Q: What does r²SCAN+rVV10 give for hexagonal La₄Pt₃Te (space group P6₃/mmc)?
A: The V/N is 28.8 Å³ per atom.